Crystal; Space group; Case; Functional; Remark; Isotropic hyperfine coupling constant a_iso for ¹¹⁵In [MHz]; Axial hyperfine parameter b for indium-115 (with A∥ = a + 2b) [MHz]
bixbyite In₂O₃; -; Cr_{In}, charge +2, spin 1/2, on the In site with 6 O at a mean 2.19 Å, about C2 symmetry, nucleus: In with 6 O at 2.16 to 2.33 Å, 3.73 Å from the atom with the most spin, mean of 2 alike; HSE; the isotropic part lacks core polarization; 15.2; 0.66
zinc-blende InP; F-43m; O on P's site next to S on P's site, charge +1, spin 1/2, about Cs symmetry, nucleus: In with 1 O at 2.30 Å and 3 P at 2.57 to 2.59 Å, 3.74 Å from the atom with the most spin, mean of 2 alike; DD-PBE0 on HSE06 geometries; "this charge is never the stable one; the isotropic part lacks core polarization"; 565; 22.2